Relaxed structures from a DFT study of a proton bound to O at the 180° domain wall on (110) in polar orthorhombic (Pca21) Hf0.5Zr0.5O2

They can include metastable forms and reference structures, such as a clean host or a free molecule. Learned potentials proposed many of the starting structures, and made any amorphous part.

The defect with the wall at one place (HHf36O144Zr36, charge +1), relaxed in r2SCAN+rVV10:
217
Lattice="10.1258 0 0 5.0629 7.2776 0 0.0004 -2.2373 32.5797" pbc="T T T"
O 2.217 2.004 0.038
O 7.279 2.005 0.038
Zr 7.67 3.929 0.735
Zr 12.733 3.929 0.735
Zr 2.415 0.143 0.847
Zr 7.478 0.144 0.847
O 4.579 2.889 1.029
O 9.641 2.887 1.029
O 6.309 5.617 1.022
O 11.372 5.618 1.022
O 8.851 5.658 1.113
O 13.913 5.658 1.113
O 3.744 0.571 2.463
O 8.807 0.571 2.464
O 6.982 3.262 2.524
O 12.045 3.262 2.524
O 1.204 0.598 2.633
O 6.267 0.598 2.633
Hf 5.029 6.082 2.758
Hf 10.092 6.082 2.758
Hf 5.051 2.301 2.91
Hf 10.113 2.301 2.911
O 4.421 4.243 3.402
O 9.484 4.243 3.402
O 6.918 5.747 3.756
O 11.981 5.747 3.756
Zr 2.507 0.444 4.337
Zr 7.57 0.444 4.337
Zr 7.58 3.956 4.455
Zr 12.643 3.956 4.455
O 3.786 2.113 4.633
O 8.849 2.113 4.633
O 6.303 2.228 4.715
O 11.366 2.228 4.715
O 9.424 6.65 4.667
O 14.487 6.65 4.667
O 3.78 4.301 6.128
O 8.843 4.301 6.128
O 1.813 -0.169 6.165
O 6.876 -0.169 6.165
O 6.295 4.422 6.201
O 11.357 4.422 6.201
Hf 5.044 2.581 6.384
Hf 10.107 2.581 6.384
Hf 5.028 6.087 6.515
Hf 10.09 6.087 6.516
O 4.387 0.773 7.037
O 9.45 0.773 7.036
O 6.932 2.276 7.385
O 11.995 2.276 7.385
Zr 7.562 4.227 7.935
Zr 12.625 4.227 7.934
Zr 2.473 0.455 8.084
Zr 7.535 0.455 8.084
O 8.791 5.936 8.203
O 13.853 5.936 8.202
O 4.453 3.226 8.304
O 9.516 3.227 8.304
O 6.239 5.958 8.388
O 11.302 5.958 8.388
O 1.208 0.878 9.724
O 6.271 0.878 9.723
O 3.759 0.926 9.821
O 8.822 0.926 9.82
O 7.079 3.586 9.798
O 12.141 3.585 9.796
Hf 9.97 6.4 9.991
Hf 15.033 6.399 9.989
Hf 5.107 2.603 10.118
Hf 10.171 2.603 10.118
O 4.736 4.527 10.751
O 9.801 4.527 10.752
O 7.908 6.122 10.885
O 12.97 6.122 10.885
Zr 2.458 0.77 11.556
Zr 7.521 0.771 11.555
Zr 7.707 4.259 11.668
Zr 12.769 4.259 11.666
O 0.479 -0.269 11.87
O 5.541 -0.267 11.873
O 3.817 2.456 11.863
O 8.881 2.457 11.863
O 6.34 2.493 11.959
O 11.403 2.494 11.958
O 6.372 4.688 13.301
O 11.434 4.691 13.3
O 3.128 0.1 13.371
O 8.19 0.105 13.371
O 8.914 4.718 13.479
O 13.977 4.717 13.474
Hf 5.087 2.927 13.578
Hf 10.151 2.927 13.578
Hf 5.058 -0.851 13.736
Hf 10.121 -0.852 13.734
O 10.753 1.087 14.25
O 5.687 1.088 14.258
O 3.202 2.587 14.606
O 8.264 2.587 14.605
Zr 7.6 4.569 15.155
Zr 12.662 4.572 15.151
Zr 2.521 0.806 15.282
Zr 7.583 0.806 15.282
O 1.254 -1.049 15.473
O 6.316 -1.042 15.479
O 5.748 3.487 15.505
O 10.812 3.488 15.503
O 3.802 -0.919 15.574
O 8.862 -0.919 15.561
O 6.324 1.149 16.994
O 11.386 1.135 16.97
O 8.272 3.953 16.988
O 13.343 3.966 16.979
O 3.806 1.255 17.09
O 8.872 1.252 17.074
Hf 5.066 -0.561 17.214
Hf 10.13 -0.576 17.204
Hf 5.061 2.937 17.334
Hf 10.125 2.927 17.33
O 5.733 4.876 17.86
O 10.781 4.889 17.853
O 3.237 -0.898 18.287
O 8.278 -0.887 18.269
Zr 2.53 1.071 18.806
Zr 7.61 1.071 18.8
Zr 7.6 4.586 18.902
Zr 12.627 4.601 18.892
O 10.799 -0.001 19.143
O 6.303 2.744 19.121
O 11.37 2.741 19.064
O 5.754 0.009 19.199
O 3.783 2.889 19.172
O 8.86 2.863 19.183
O 3.222 0.46 20.625
O 8.284 0.487 20.646
O 11.377 4.893 20.594
O 6.328 4.968 20.589
O 8.858 5.007 20.727
O 13.922 5.062 20.7
Hf 10.127 3.188 20.843
Hf 5.031 3.343 20.772
Hf 5.04 -0.65 20.963
Hf 10.152 -0.547 20.977
O 5.664 1.433 21.548
O 10.802 1.387 21.49
O 3.241 2.89 21.887
O 8.293 2.872 21.914
H 5.367 1.586 22.462
Zr 7.595 4.832 22.471
Zr 12.659 4.835 22.459
Zr 2.543 1.091 22.563
Zr 7.736 1.054 22.613
O 1.288 -0.742 22.707
O 6.353 -0.717 22.657
O 8.922 -0.657 22.835
O 3.838 -0.624 22.815
O 5.736 3.758 22.755
O 10.826 3.766 22.779
O 6.346 1.428 24.18
O 11.42 1.427 24.242
O 3.846 1.552 24.317
O 8.329 4.258 24.26
O 13.382 4.261 24.261
O 8.912 1.538 24.351
Hf 5.09 -0.307 24.501
Hf 10.181 -0.295 24.514
Hf 5.095 3.242 24.641
Hf 10.173 3.222 24.634
O 5.797 5.172 25.092
O 10.856 5.174 25.086
O 3.258 -0.6 25.521
O 8.319 -0.599 25.523
Zr 2.58 1.36 26.085
Zr 7.631 1.352 26.101
Zr 7.645 4.871 26.217
Zr 12.703 4.878 26.215
O 6.365 3.039 26.331
O 11.43 3.043 26.341
O 5.779 0.292 26.406
O 10.857 0.279 26.425
O 8.913 3.149 26.446
O 3.85 3.154 26.443
O 3.273 0.764 27.904
O 8.334 0.761 27.904
O 6.358 5.209 27.858
O 11.419 5.22 27.856
O 8.907 5.345 27.941
O 13.97 5.346 27.943
Hf 5.093 3.499 28.141
Hf 10.158 3.499 28.139
Hf 5.111 -0.268 28.265
Hf 10.178 -0.274 28.27
O 5.766 1.697 28.757
O 10.822 1.696 28.766
O 8.271 3.196 29.117
O 13.331 3.198 29.116
Zr 7.638 5.146 29.691
Zr 12.698 5.149 29.691
Zr 2.602 1.377 29.841
Zr 7.667 1.377 29.846
O 1.351 -0.42 29.936
O 6.412 -0.416 29.934
O 5.68 4.149 30.043
O 10.743 4.152 30.042
O 3.902 -0.394 30.124
O 8.963 -0.393 30.127
O 3.865 1.804 31.459
O 8.928 1.805 31.462
O 8.115 4.509 31.536
O 13.177 4.511 31.536
O 6.376 1.852 31.558
O 11.439 1.852 31.559
Hf 5.226 0.047 31.746
Hf 10.29 0.047 31.747
Hf 5.024 3.525 31.874
Hf 10.088 3.526 31.874
O 0.329 -1.828 32.484
O 5.391 -1.828 32.484

The defect with the wall at one place (HHf36O144Zr36, charge +1), relaxed in r2SCAN+rVV10:
217
Lattice="10.1258 0 0 5.0629 7.2776 0 0.0004 -2.2373 32.5797" pbc="T T T"
O 2.266 2.01 0.04
O 7.33 2.01 0.04
Zr 7.716 3.937 0.711
Zr 12.778 3.936 0.712
Zr 2.467 0.147 0.823
Zr 7.53 0.147 0.822
O 4.632 2.897 1.026
O 9.696 2.899 1.029
O 6.356 5.623 1.018
O 11.42 5.622 1.019
O 8.897 5.659 1.114
O 13.96 5.66 1.114
O 3.802 0.576 2.457
O 8.866 0.579 2.455
O 7.047 3.27 2.526
O 12.109 3.265 2.527
O 1.26 0.606 2.634
O 6.323 0.605 2.63
Hf 5.086 6.091 2.734
Hf 10.15 6.092 2.734
Hf 5.115 2.313 2.89
Hf 10.179 2.314 2.893
O 4.484 4.252 3.406
O 9.55 4.254 3.413
O 6.973 5.752 3.761
O 12.035 5.752 3.761
Zr 2.573 0.457 4.311
Zr 7.637 0.459 4.307
Zr 7.653 3.97 4.438
Zr 12.715 3.971 4.437
O 3.857 2.116 4.629
O 8.92 2.124 4.635
O 6.375 2.246 4.716
O 11.435 2.247 4.729
O 9.489 6.652 4.661
O 14.551 6.654 4.658
O 1.901 -0.159 6.144
O 6.956 -0.146 6.136
O 3.85 4.301 6.125
O 8.912 4.315 6.149
O 6.365 4.418 6.229
O 11.43 4.421 6.245
Hf 5.106 2.59 6.36
Hf 10.17 2.604 6.37
Hf 5.111 6.092 6.486
Hf 10.175 6.102 6.49
O 4.44 0.765 7.016
O 9.518 0.777 7.008
O 6.959 2.278 7.424
O 12 2.268 7.442
Zr 7.671 0.488 8.048
Zr 7.626 4.237 7.956
Zr 12.707 4.236 7.961
Zr 2.573 0.474 8.057
O 13.992 5.907 8.22
O 4.437 3.165 8.299
O 8.933 5.91 8.276
O 6.376 6.029 8.338
O 11.453 6.054 8.329
O 9.483 3.175 8.354
O 8.923 0.781 9.75
O 3.845 0.857 9.745
O 12.014 3.626 9.78
O 6.952 3.653 9.801
O 1.315 0.896 9.883
O 6.377 0.95 9.855
Hf 10.205 6.509 9.928
Hf 5.109 6.353 9.999
Hf 10.196 2.516 10.118
Hf 5.084 2.619 10.133
O 4.434 4.553 10.646
O 9.573 4.599 10.702
O 11.995 6.056 11.043
O 6.944 6.037 11.068
Zr 2.579 0.72 11.626
Zr 7.641 0.723 11.614
H 9.867 4.752 11.617
Zr 12.694 4.256 11.719
O 8.883 2.45 11.812
Zr 7.501 4.219 11.769
O 4.437 -0.354 11.91
O 9.474 -0.346 11.934
O 3.822 2.424 11.863
O 6.315 2.508 11.99
O 11.398 2.542 11.97
O 8.893 4.594 13.335
O 1.845 0.146 13.415
O 6.918 0.149 13.416
O 13.944 4.593 13.398
O 6.326 4.704 13.506
O 11.392 4.718 13.474
Hf 5.056 2.871 13.669
Hf 10.147 2.86 13.658
Hf 5.08 -0.869 13.797
Hf 10.128 -0.889 13.79
O 4.378 1.061 14.247
O 9.446 1.063 14.242
O 6.919 2.567 14.678
O 11.979 2.566 14.676
Zr 12.658 4.527 15.241
Zr 7.607 4.517 15.257
Zr 2.53 0.759 15.373
Zr 7.599 0.767 15.37
O 8.873 6.205 15.486
O 13.934 6.209 15.497
O 1.263 -0.963 15.601
O 6.325 -0.958 15.599
O 4.381 3.444 15.581
O 9.459 3.457 15.562
O 3.818 1.097 17.013
O 8.883 1.108 17.011
O 6.332 1.235 17.099
O 11.395 1.233 17.098
O 6.905 3.927 17.059
O 11.966 3.93 17.06
Hf 5.083 -0.613 17.297
Hf 10.144 -0.613 17.294
Hf 5.061 2.892 17.425
Hf 10.128 2.897 17.421
O 4.418 4.861 17.922
O 9.474 4.862 17.913
O 1.906 -0.917 18.272
O 6.971 -0.914 18.272
Zr 2.539 1.034 18.847
Zr 7.604 1.037 18.847
Zr 7.573 4.543 19.002
Zr 12.638 4.542 18.997
O 3.763 2.745 19.092
O 8.828 2.749 19.09
O 4.497 0.038 19.199
O 9.559 0.04 19.197
O 6.277 2.773 19.283
O 11.338 2.772 19.279
O 6.312 4.971 20.618
O 11.375 4.969 20.615
O 2.062 0.398 20.692
O 7.126 0.398 20.691
O 8.864 5.018 20.713
O 13.926 5.018 20.714
Hf 4.949 3.213 20.904
Hf 10.013 3.213 20.902
Hf 5.154 -0.587 21.03
Hf 10.215 -0.586 21.029
O 4.786 1.338 21.64
O 9.848 1.338 21.64
O 7.961 2.934 21.773
O 13.022 2.933 21.774
Zr 7.57 4.858 22.471
Zr 12.633 4.858 22.47
Zr 2.699 1.072 22.583
Zr 7.761 1.073 22.582
O 1.326 -0.691 22.849
O 3.868 -0.732 22.757
O 6.389 -0.691 22.848
O 8.931 -0.731 22.758
O 5.598 3.817 22.765
O 10.66 3.818 22.765
O 6.433 1.5 24.199
O 11.495 1.5 24.199
O 8.257 4.19 24.26
O 13.32 4.191 24.259
O 3.91 1.527 24.368
O 8.972 1.527 24.369
Hf 5.147 -0.267 24.494
Hf 10.21 -0.267 24.494
Hf 5.126 3.23 24.646
Hf 10.188 3.23 24.645
O 5.755 5.172 25.138
O 10.817 5.172 25.138
O 3.258 -0.602 25.491
O 8.321 -0.602 25.491
Zr 2.606 1.373 26.073
Zr 7.669 1.373 26.072
Zr 7.658 4.885 26.191
Zr 12.721 4.885 26.191
O 5.815 0.301 26.402
O 10.877 0.301 26.402
O 6.39 3.041 26.369
O 11.453 3.042 26.369
O 3.873 3.157 26.45
O 8.935 3.157 26.45
O 3.299 0.759 27.9
O 8.363 0.76 27.9
O 6.396 5.23 27.864
O 11.458 5.23 27.863
O 8.944 5.351 27.937
O 14.007 5.351 27.936
Hf 5.131 3.51 28.12
Hf 10.194 3.51 28.119
Hf 5.148 -0.262 28.251
Hf 10.211 -0.262 28.251
O 5.788 1.701 28.772
O 10.851 1.701 28.772
O 8.306 3.204 29.121
O 13.369 3.204 29.12
Zr 7.676 5.156 29.67
Zr 12.739 5.156 29.67
Zr 2.639 1.384 29.82
Zr 7.703 1.384 29.819
O 1.384 -0.413 29.938
O 6.447 -0.413 29.937
O 5.722 4.156 30.04
O 10.785 4.156 30.04
O 3.936 -0.391 30.123
O 8.999 -0.391 30.123
O 3.903 1.807 31.459
O 8.967 1.807 31.459
O 8.159 4.514 31.533
O 13.222 4.513 31.532
O 6.415 1.855 31.556
O 11.478 1.855 31.557
Hf 10.33 0.05 31.727
Hf 5.268 0.05 31.725
Hf 5.067 3.531 31.854
Hf 10.13 3.531 31.854
O 0.374 -1.822 32.488
O 5.439 -1.823 32.486

The defect with the wall at one place (HHf36O144Zr36, charge +1), relaxed in r2SCAN+rVV10:
217
Lattice="10.1258 0 0 5.0629 7.2776 0 0.0004 -2.2373 32.5797" pbc="T T T"
O 2.209 2.006 0.042
O 7.273 2.006 0.042
Zr 7.662 3.931 0.73
Zr 12.725 3.931 0.73
Zr 2.408 0.144 0.842
Zr 7.471 0.144 0.842
O 4.572 2.889 1.031
O 9.635 2.889 1.031
O 6.3 5.618 1.024
O 11.363 5.618 1.024
O 8.842 5.658 1.116
O 13.905 5.658 1.115
O 3.736 0.572 2.466
O 8.799 0.571 2.466
O 6.976 3.263 2.526
O 12.04 3.263 2.526
O 1.196 0.599 2.635
O 6.259 0.599 2.635
Hf 5.022 6.084 2.753
Hf 10.085 6.084 2.754
Hf 5.045 2.303 2.907
Hf 10.108 2.303 2.907
O 4.417 4.245 3.407
O 9.48 4.245 3.407
O 6.911 5.75 3.759
O 11.974 5.749 3.759
Zr 2.501 0.446 4.332
Zr 7.564 0.446 4.332
Zr 7.575 3.958 4.45
Zr 12.638 3.958 4.45
O 3.782 2.114 4.635
O 8.844 2.114 4.635
O 6.299 2.229 4.718
O 11.362 2.229 4.718
O 9.417 6.651 4.669
O 14.48 6.651 4.668
O 3.773 4.302 6.131
O 8.836 4.303 6.13
O 1.808 -0.168 6.167
O 6.87 -0.168 6.166
O 6.287 4.423 6.203
O 11.35 4.423 6.203
Hf 5.038 2.583 6.38
Hf 10.101 2.583 6.379
Hf 5.022 6.088 6.511
Hf 10.085 6.088 6.511
O 4.383 0.775 7.041
O 9.445 0.774 7.039
O 6.926 2.278 7.388
O 11.988 2.278 7.39
Zr 7.556 4.229 7.932
Zr 12.619 4.229 7.932
Zr 2.467 0.456 8.078
Zr 7.53 0.456 8.077
O 8.786 5.937 8.204
O 13.85 5.937 8.204
O 4.448 3.229 8.309
O 9.509 3.228 8.306
O 6.235 5.958 8.39
O 11.298 5.958 8.39
O 1.203 0.878 9.726
O 6.265 0.881 9.723
O 3.755 0.929 9.823
O 8.818 0.927 9.819
O 7.074 3.584 9.8
O 12.138 3.585 9.801
Hf 9.965 6.4 9.984
Hf 15.028 6.399 9.985
Hf 5.102 2.607 10.118
Hf 10.165 2.605 10.113
O 4.735 4.529 10.76
O 9.793 4.528 10.753
O 7.9 6.122 10.886
O 12.965 6.122 10.885
Zr 2.455 0.773 11.547
Zr 7.515 0.775 11.543
Zr 7.7 4.261 11.665
Zr 12.764 4.26 11.666
O 0.471 -0.268 11.873
O 5.534 -0.264 11.871
O 3.817 2.459 11.874
O 8.876 2.458 11.86
O 6.336 2.499 11.968
O 11.399 2.489 11.962
O 6.368 4.695 13.32
O 11.431 4.685 13.294
O 3.111 0.095 13.369
O 8.18 0.108 13.359
O 8.911 4.714 13.473
O 13.97 4.716 13.488
Hf 5.084 2.938 13.583
Hf 10.145 2.926 13.572
Hf 5.051 -0.861 13.726
Hf 10.112 -0.852 13.728
O 5.666 1.092 14.257
O 10.741 1.081 14.264
O 3.206 2.581 14.618
O 8.247 2.593 14.602
Zr 7.607 4.567 15.164
Zr 12.654 4.565 15.168
Zr 2.523 0.798 15.269
Zr 7.552 0.811 15.259
O 1.237 -1.052 15.518
O 6.303 -1.054 15.463
O 8.839 -0.902 15.547
O 5.747 3.505 15.547
O 10.796 3.498 15.493
O 3.79 -0.927 15.559
O 6.308 1.114 16.966
O 11.385 1.189 16.961
O 13.339 3.943 16.984
O 8.275 3.97 17.006
Hf 10.09 -0.442 17.143
O 3.791 1.222 17.092
O 8.853 1.276 17.064
Hf 5.061 -0.597 17.213
Hf 5.036 2.841 17.325
Hf 10.148 2.944 17.34
O 5.653 4.92 17.914
O 10.79 4.873 17.86
O 3.222 -0.916 18.282
O 8.296 -0.897 18.255
Zr 2.529 1.046 18.838
Zr 7.592 1.05 18.826
H 5.361 5.067 18.831
Zr 12.662 4.581 18.927
O 6.349 2.774 19.023
Zr 7.731 4.544 18.977
O 5.758 -0.021 19.146
O 10.794 -0.028 19.122
O 11.41 2.748 19.074
O 8.919 2.833 19.196
O 3.835 2.867 19.176
O 6.34 4.918 20.54
O 3.263 0.471 20.628
O 8.316 0.474 20.628
O 11.413 4.917 20.603
O 8.906 5.027 20.718
O 13.967 5.042 20.685
Hf 5.088 3.182 20.866
Hf 10.178 3.194 20.878
Hf 5.105 -0.564 21
Hf 10.152 -0.544 21.007
O 5.794 1.386 21.452
O 10.861 1.384 21.457
O 3.263 2.884 21.89
O 8.324 2.885 21.892
Zr 12.7 4.852 22.448
Zr 7.625 4.843 22.464
Zr 2.577 1.088 22.588
Zr 7.635 1.095 22.586
O 1.3 -0.747 22.695
O 6.364 -0.743 22.705
O 3.848 -0.627 22.818
O 8.912 -0.622 22.816
O 5.781 3.773 22.765
O 10.859 3.759 22.785
O 6.352 1.429 24.231
O 11.418 1.418 24.233
O 8.334 4.264 24.25
O 13.398 4.268 24.25
O 3.838 1.551 24.344
O 8.901 1.551 24.346
Hf 5.101 -0.29 24.505
Hf 10.162 -0.29 24.507
Hf 5.104 3.225 24.629
Hf 10.171 3.22 24.633
O 5.791 5.176 25.088
O 10.847 5.176 25.098
O 3.257 -0.599 25.524
O 8.318 -0.597 25.524
Zr 2.573 1.358 26.091
Zr 7.634 1.361 26.091
Zr 7.637 4.88 26.21
Zr 12.699 4.88 26.206
O 6.361 3.044 26.336
O 11.425 3.041 26.337
O 5.782 0.286 26.421
O 10.845 0.283 26.422
O 3.846 3.157 26.442
O 8.907 3.158 26.445
O 3.268 0.762 27.909
O 8.331 0.763 27.909
O 6.356 5.214 27.859
O 11.418 5.214 27.859
O 8.904 5.348 27.945
O 13.966 5.347 27.943
Hf 5.089 3.502 28.133
Hf 10.153 3.502 28.134
Hf 5.109 -0.269 28.265
Hf 10.17 -0.269 28.266
O 5.758 1.7 28.765
O 10.821 1.699 28.765
O 8.267 3.199 29.12
O 13.329 3.198 29.119
Zr 7.632 5.149 29.687
Zr 12.695 5.149 29.686
Zr 2.597 1.378 29.839
Zr 7.66 1.379 29.839
O 1.343 -0.417 29.938
O 6.406 -0.417 29.938
O 5.674 4.153 30.043
O 10.738 4.152 30.044
O 3.893 -0.394 30.13
O 8.956 -0.394 30.13
O 3.857 1.805 31.463
O 8.92 1.805 31.464
O 8.107 4.51 31.538
O 13.17 4.51 31.537
O 6.368 1.853 31.56
O 11.431 1.853 31.56
Hf 5.22 0.048 31.743
Hf 10.283 0.048 31.743
Hf 5.017 3.527 31.869
Hf 10.08 3.527 31.869
O 0.322 -1.827 32.488
O 5.385 -1.827 32.488

The defect with the wall at one place (HHf36O144Zr36, charge +1), relaxed in r2SCAN+rVV10:
217
Lattice="10.1258 0 0 5.0629 7.2776 0 0.0004 -2.2373 32.5797" pbc="T T T"
O 2.21 2.008 0.043
O 7.273 2.008 0.043
Zr 7.662 3.932 0.732
Zr 12.725 3.932 0.732
Zr 2.409 0.145 0.842
Zr 7.472 0.145 0.841
O 4.574 2.892 1.032
O 9.637 2.893 1.032
O 6.301 5.62 1.024
O 11.364 5.619 1.024
O 8.842 5.659 1.115
O 13.905 5.659 1.115
O 3.74 0.574 2.461
O 8.803 0.574 2.461
O 6.978 3.264 2.529
O 12.041 3.264 2.53
O 1.198 0.6 2.638
O 6.261 0.601 2.638
Hf 5.022 6.086 2.753
Hf 10.085 6.086 2.753
Hf 5.047 2.307 2.907
Hf 10.11 2.307 2.907
O 4.413 4.246 3.408
O 9.476 4.246 3.408
O 6.904 5.745 3.764
O 11.967 5.745 3.764
Zr 2.504 0.449 4.331
Zr 7.567 0.449 4.331
Zr 7.578 3.963 4.455
Zr 12.641 3.964 4.455
O 3.783 2.116 4.635
O 8.845 2.116 4.634
O 6.298 2.242 4.725
O 11.362 2.241 4.725
O 9.414 6.645 4.664
O 14.477 6.645 4.664
O 1.809 -0.155 6.149
O 6.871 -0.155 6.148
O 3.773 4.301 6.142
O 8.836 4.301 6.142
O 6.291 4.418 6.241
O 11.354 4.417 6.24
Hf 5.03 2.584 6.382
Hf 10.093 2.584 6.381
Hf 5.028 6.093 6.51
Hf 10.09 6.093 6.51
O 4.359 0.765 7.011
O 9.421 0.765 7.009
O 6.875 2.272 7.43
O 11.937 2.272 7.431
Zr 7.556 4.231 7.966
Zr 12.619 4.231 7.965
Zr 2.495 0.472 8.079
Zr 7.557 0.471 8.077
O 8.836 5.909 8.241
O 13.899 5.909 8.239
O 4.343 3.152 8.323
O 9.406 3.152 8.321
O 6.289 6.021 8.347
O 11.351 6.021 8.345
O 3.759 0.806 9.766
O 8.823 0.804 9.761
O 1.214 0.932 9.843
O 6.274 0.935 9.84
O 6.858 3.628 9.811
O 11.923 3.626 9.812
Hf 5.029 6.371 10.004
Hf 10.092 6.37 10.006
Hf 5.013 2.602 10.147
Hf 10.078 2.599 10.143
O 4.368 4.57 10.675
O 9.428 4.569 10.672
O 6.908 6.068 11.034
O 11.975 6.067 11.022
Zr 2.488 0.74 11.564
Zr 7.546 0.741 11.556
Zr 7.524 4.246 11.713
Zr 12.589 4.246 11.713
O 3.724 2.449 11.85
O 8.783 2.447 11.837
O 4.435 -0.261 11.943
O 9.498 -0.261 11.942
O 6.233 2.473 12.035
O 11.297 2.464 12.034
O 2.003 0.09 13.442
O 7.063 0.088 13.423
O 6.262 4.669 13.375
O 11.325 4.664 13.357
O 8.815 4.71 13.454
O 13.88 4.714 13.464
Hf 4.906 2.918 13.629
Hf 9.962 2.908 13.615
Hf 5.098 -0.892 13.743
Hf 10.156 -0.883 13.738
O 4.752 1.044 14.406
O 9.79 1.039 14.402
O 2.845 2.628 14.525
O 7.878 2.633 14.518
Zr 7.522 4.56 15.187
Zr 12.576 4.557 15.192
Zr 2.638 0.768 15.291
Zr 7.659 0.771 15.278
O 3.806 -1.029 15.489
O 8.857 -1.016 15.485
O 5.532 3.549 15.55
O 10.584 3.531 15.499
O 1.265 -1.007 15.629
O 6.322 -1.012 15.594
O 6.345 1.177 16.925
O 11.42 1.234 16.914
O 8.172 3.911 17.019
O 13.233 3.876 17
Hf 10.107 -0.431 17.141
O 3.823 1.199 17.127
O 8.878 1.261 17.094
Hf 5.075 -0.583 17.218
Hf 5.03 2.842 17.354
Hf 10.131 2.944 17.365
O 5.599 4.915 17.939
O 10.725 4.868 17.904
O 8.266 -0.903 18.222
O 3.194 -0.921 18.251
Zr 2.524 1.053 18.837
Zr 7.592 1.058 18.824
Zr 12.643 4.583 18.925
H 5.317 5.065 18.858
Zr 7.714 4.55 18.975
O 5.753 -0.005 19.131
O 10.785 -0.016 19.104
O 11.4 2.741 19.101
O 6.339 2.772 19.058
O 8.905 2.835 19.205
O 3.823 2.869 19.186
O 6.331 4.933 20.544
O 3.253 0.467 20.621
O 8.307 0.471 20.623
O 11.405 4.927 20.608
O 8.9 5.031 20.719
O 13.96 5.046 20.679
Hf 5.084 3.186 20.87
Hf 10.171 3.199 20.879
Hf 5.1 -0.562 20.999
Hf 10.148 -0.539 21.007
O 5.781 1.384 21.458
O 10.849 1.383 21.461
O 3.254 2.886 21.89
O 8.314 2.887 21.893
Zr 12.696 4.855 22.446
Zr 7.621 4.847 22.463
Zr 2.572 1.09 22.588
Zr 7.629 1.097 22.585
O 1.295 -0.744 22.697
O 6.36 -0.742 22.706
O 3.846 -0.622 22.814
O 8.909 -0.62 22.811
O 5.776 3.776 22.766
O 10.855 3.761 22.785
O 6.349 1.432 24.231
O 11.415 1.421 24.233
O 8.331 4.268 24.249
O 13.395 4.271 24.249
O 3.834 1.553 24.343
O 8.897 1.553 24.345
Hf 5.098 -0.288 24.504
Hf 10.159 -0.288 24.506
Hf 5.1 3.227 24.63
Hf 10.168 3.222 24.633
O 5.788 5.178 25.089
O 10.843 5.178 25.099
O 3.253 -0.596 25.522
O 8.315 -0.595 25.522
Zr 2.57 1.36 26.091
Zr 7.631 1.364 26.091
Zr 7.635 4.882 26.209
Zr 12.696 4.882 26.205
O 6.358 3.047 26.335
O 11.422 3.043 26.337
O 5.779 0.288 26.42
O 10.842 0.285 26.421
O 3.843 3.159 26.441
O 8.904 3.16 26.445
O 3.266 0.764 27.909
O 8.329 0.765 27.908
O 6.354 5.216 27.858
O 11.416 5.216 27.859
O 8.902 5.349 27.945
O 13.964 5.349 27.942
Hf 5.087 3.504 28.133
Hf 10.151 3.504 28.134
Hf 5.107 -0.267 28.265
Hf 10.169 -0.268 28.266
O 5.756 1.702 28.764
O 10.819 1.701 28.765
O 8.266 3.201 29.12
O 13.328 3.2 29.119
Zr 7.631 5.151 29.687
Zr 12.693 5.151 29.686
Zr 2.596 1.38 29.839
Zr 7.659 1.38 29.839
O 1.341 -0.415 29.939
O 6.404 -0.415 29.938
O 5.674 4.154 30.043
O 10.737 4.154 30.043
O 3.892 -0.392 30.13
O 8.955 -0.392 30.13
O 3.856 1.806 31.464
O 8.919 1.806 31.464
O 8.108 4.512 31.538
O 13.171 4.512 31.537
O 6.368 1.854 31.56
O 11.431 1.854 31.56
Hf 5.219 0.05 31.743
Hf 10.282 0.049 31.743
Hf 5.016 3.529 31.869
Hf 10.08 3.529 31.869
O 0.322 -1.826 32.488
O 5.386 -1.826 32.488
